First-principles data

Task: estimate the r2SCAN result for IrSi2 [Fm-3m, no. 225].
Answer: magnetic moment 0.00 μB per atom

Q: What does HSE06 give for K2Te [Fm-3m]?
A: The calculated VBM–CBM gap is 2.94 eV.